Calculated properties

Formula	Symmetry	Case	Functional	Remark	Result
monoclinic O₂Zr	P2₁/c	Nb_Zr–Y_Zr center, charge +1, spin 1/2, about C1 symmetry, nucleus: O with 1 Nb at 1.89 Å, 1 Zr at 2.23 Å and 1 Y at 2.24 Å, 2.86 Å from the atom with the most spin	HSE06	-	isotropic ¹⁷O hyperfine constant A_iso -4.80 MHz; anisotropic ¹⁷O hyperfine coupling constant b (A∥ = a + 2b) -4.22 MHz; ¹⁷O quadrupolar coupling constant CQ -0.79 MHz; asymmetry parameter η 0.88; Voronoi atomic spin population ρ 0.023 electrons; l = 0 projected spin population in the atom's PAW sphere 0.001 electrons
monoclinic HfO₂	P2₁/c	Zr_Hf–Cuᵢ center, charge +2, spin 1/2, about C1 symmetry, nucleus: O with 1 Cu at 1.90 Å and 3 Hf at 2.14 to 2.20 Å, 1.9 Å from the atom with the most spin, the lower in isotropic coupling's size of 2 such	DD-PBE0 on HSE06 geometries	-	isotropic ¹⁷O hyperfine constant A_iso -31.7 MHz; anisotropic ¹⁷O hyperfine coupling constant b (A∥ = a + 2b) -17.1 MHz; ¹⁷O quadrupolar coupling constant CQ -3.34 MHz; Voronoi atomic spin population ρ 0.093 electrons
corundum (Al₂O₃)	-	Hf_Al–Hf_Al center, charge 0, spin 1, about Ci symmetry, nucleus: O with 3 Al at 1.83 to 1.98 Å and 1 Hf at 2.08 Å, 2.08 Å from the atom with the most spin, mean of 2 alike	HSE06	the ground state is unsure	isotropic ¹⁷O hyperfine constant A_iso -3.48 MHz; anisotropic ¹⁷O hyperfine coupling constant b (A∥ = a + 2b) -1.06 MHz; Voronoi atomic spin population ρ 0.039 electrons; l = 0 projected spin population in the atom's PAW sphere 0.001 electrons; net p-electron spin within the atom's projector augmented-wave sphere 0.011 electrons
HfO₄Zr	Pc	N_O–Ta_Hf center, polar orthorhombic phase, Hf and Zr in alternate (001) planes, charge -1, spin 1/2, on the O site with 2 Hf and 2 Zr at a mean 2.19 Å, about C1 symmetry, nucleus: O with 1 Hf at 2.13 Å, 2 Zr at 2.13 to 2.19 Å and 1 Ta at 2.24 Å, 2.24 Å from the atom with the most spin	DD-PBE0 on HSE06 geometries	-	isotropic ¹⁷O hyperfine constant A_iso -0.06 MHz; anisotropic ¹⁷O hyperfine coupling constant b (A∥ = a + 2b) -4.25 MHz; ¹⁷O quadrupolar coupling constant CQ 0.66 MHz; Voronoi atomic spin population ρ 0.045 electrons